First-principles data

theta-aluminium oxide, Si atom occupying an Al lattice site (Si_Al), charge 0, spin 1/2, on the Al site with 4 O at a mean 1.77 Å, about C1 symmetry, nucleus: O with 3 Al at 1.77 to 1.85 Å, 3.22 Å from the atom with the most spin by HSE (remark: this charge is never the stable one) -> isotropic ¹⁷O HFCC -45.6 MHz, ¹⁷O dipolar hyperfine coupling T (A∥ = a_iso + 2T) -3.91 MHz, C_Q(¹⁷O) 2.88 MHz, EFG asymmetry parameter η 0.10, spin density integrated over the atom's Voronoi cell 0.036 electrons, PAW-sphere s spin population of the atom 0.005 electrons
wurtzite ZnO (P63mc), Ag on Zn's site next to Sn on Zn's site, charge +2, spin 1/2, about C1 symmetry, nucleus: O with 3 Zn at 1.98 Å and 1 Ag at 2.15 Å, 2.15 Å from the atom with the most spin by DD-PBE0 on HSE06 geometries -> isotropic ¹⁷O HFCC -45.2 MHz, ¹⁷O dipolar hyperfine coupling T (A∥ = a_iso + 2T) -37.3 MHz, C_Q(¹⁷O) -4.00 MHz, spin density integrated over the atom's Voronoi cell 0.223 electrons
magnesium monoxide (MgO), Ti–N complex (Ti_Mg–N_O), charge 0, spin 1/2, about C4v symmetry, nucleus: O with 6 Mg at 2.09 to 2.10 Å, 4.71 Å from the atom with the most spin, mean of 8 alike by DD-PBE0 on HSE06 geometries -> isotropic ¹⁷O HFCC -0.40 MHz, ¹⁷O dipolar hyperfine coupling T (A∥ = a_iso + 2T) -0.16 MHz, C_Q(¹⁷O) 0.05 MHz, spin density integrated over the atom's Voronoi cell 0.000 electrons
hexagonal lanthanum(III) oxide, H–Ge complex (H_i–Ge_La), charge +1, spin 1/2, about Cs symmetry, nucleus: O with 1 Ge at 1.93 Å and 3 La at 2.53 to 2.58 Å, 1.93 Å from the atom with the most spin, mean of 2 alike by DD-PBE0 on HSE06 geometries (remark: this charge is never the stable one) -> isotropic ¹⁷O HFCC -107 MHz, ¹⁷O dipolar hyperfine coupling T (A∥ = a_iso + 2T) -21.7 MHz, C_Q(¹⁷O) -4.59 MHz, spin density integrated over the atom's Voronoi cell 0.146 electrons
monoclinic zirconium oxide (P21/c, No. 14), O–Ge complex (O_i–Ge_Zr), charge +1, spin 1/2, about C1 symmetry, nucleus: O with 1 O at 1.32 Å, 1 Ge at 1.97 Å and 2 Zr at 2.56 to 2.83 Å, part of the defect, 1.32 Å from the atom with the most spin by PBEsol on HSE06 geometries -> isotropic ¹⁷O HFCC -18.0 MHz, ¹⁷O dipolar hyperfine coupling T (A∥ = a_iso + 2T) -70.0 MHz, C_Q(¹⁷O) -11.9 MHz, spin density integrated over the atom's Voronoi cell 0.393 electrons
HfZrO4 (Pc), W on Hf's site next to interstitial H, polar orthorhombic phase, Hf and Zr in alternate (001) planes, charge -2, spin 1/2, about C1 symmetry, nucleus: O with 2 Zr at 2.11 to 2.26 Å, 1 Hf at 2.27 Å and 1 W at 2.29 Å, 2.29 Å from the atom with the most spin by DD-PBE0 on HSE06 geometries -> isotropic ¹⁷O HFCC -7.88 MHz, ¹⁷O dipolar hyperfine coupling T (A∥ = a_iso + 2T) -2.53 MHz, C_Q(¹⁷O) -1.65 MHz, spin density integrated over the atom's Voronoi cell 0.024 electrons
β-gallia (C2/m, No. 12), Li–Fe complex (Li_Ga–Fe_Ga), charge -2, spin 5/2, on the Ga site with 6 O at a mean 2.00 Å and the Ga site with 6 O at a mean 2.00 Å, about C1 symmetry, nucleus: O with 2 Ga at 1.81 to 1.93 Å, 1 Fe at 2.01 Å and 1 Li at 2.28 Å, 2.01 Å from the atom with the most spin by HSE -> isotropic ¹⁷O HFCC -13.1 MHz, ¹⁷O dipolar hyperfine coupling T (A∥ = a_iso + 2T) -2.51 MHz, C_Q(¹⁷O) 4.39 MHz, EFG asymmetry parameter η 0.82, spin density integrated over the atom's Voronoi cell 0.103 electrons, PAW-sphere s spin population of the atom 0.008 electrons
α-quartz SiO2 (P3221), Tc on Si's site, charge 0, spin 1/2, about C2 symmetry, nucleus: O with 2 Si at 1.61 to 1.62 Å, 3.44 Å from the atom with the most spin, mean of 2 alike by r2SCAN on HSE06 geometries (remark: the ground state is unsure; in a test radical the isotropic part was over 25% off the all-electron value) -> isotropic ¹⁷O HFCC -0.40 MHz, ¹⁷O dipolar hyperfine coupling T (A∥ = a_iso + 2T) -0.28 MHz
tetragonal SrTiO3 (I4/mcm), Ir on Ti's site, charge +1, spin 1, about C1 symmetry, nucleus: O with 1 Ir at 1.88 Å, 1 Ti at 2.13 Å and 2 Sr at 2.68 to 2.69 Å, 1.88 Å from the atom with the most spin by DD-PBE0 on HSE06 geometries (remark: some of the distortion may be the host's own) -> isotropic ¹⁷O HFCC -8.21 MHz, ¹⁷O dipolar hyperfine coupling T (A∥ = a_iso + 2T) 11.3 MHz, C_Q(¹⁷O) -3.90 MHz, spin density integrated over the atom's Voronoi cell 0.274 electrons
HfSiO4 (I41/amd), N on O's site next to Si on Hf's site, charge -2, spin 1/2, about C1 symmetry, nucleus: O with 1 Si at 1.60 Å and 1 Hf at 2.11 Å, 2.5 Å from the atom with the most spin by HSE -> isotropic ¹⁷O HFCC -70.9 MHz, ¹⁷O dipolar hyperfine coupling T (A∥ = a_iso + 2T) -5.46 MHz, C_Q(¹⁷O) -2.46 MHz, EFG asymmetry parameter η 0.82, spin density integrated over the atom's Voronoi cell 0.051 electrons, PAW-sphere s spin population of the atom 0.008 electrons
monoclinic hafnium dioxide (P21/c, No. 14), Ti–Mg complex (Ti_Hf–Mg_Hf), charge -1, spin 1/2, about C1 symmetry, nucleus: O with 3 Hf at 2.05 to 2.19 Å, 2.61 Å from the atom with the most spin by PBEsol on HSE06 geometries (remark: this charge is never the stable one) -> isotropic ¹⁷O HFCC -11.0 MHz, ¹⁷O dipolar hyperfine coupling T (A∥ = a_iso + 2T) -15.8 MHz, spin density integrated over the atom's Voronoi cell 0.101 electrons
sinoite (disilicon dinitride oxide), Mn atom occupying a Si lattice site (Mn_Si), charge +1, spin 1, about C1 symmetry, nucleus: O with 1 Si at 1.66 Å and 1 Mn at 1.68 Å, 1.68 Å from the atom with the most spin by HSE -> isotropic ¹⁷O HFCC -1.73 MHz, ¹⁷O dipolar hyperfine coupling T (A∥ = a_iso + 2T) 4.19 MHz, C_Q(¹⁷O) -4.88 MHz, EFG asymmetry parameter η 0.14, spin density integrated over the atom's Voronoi cell 0.013 electrons, atomic p spin population ρ_p (PAW sphere) -0.003 electrons
c-indium sesquioxide, Ir atom occupying an In lattice site (Ir_In), charge +1, spin 1/2, on the In site with 6 O at a mean 2.18 Å, about Ci symmetry, nucleus: O with 1 Ir at 2.00 Å and 3 In at 2.22 to 2.29 Å, 2.0 Å from the atom with the most spin, mean of 2 alike by r2SCAN on HSE06 geometries (remark: in a test radical the isotropic part was over 25% off the all-electron value) -> isotropic ¹⁷O HFCC -9.82 MHz, ¹⁷O dipolar hyperfine coupling T (A∥ = a_iso + 2T) -10.8 MHz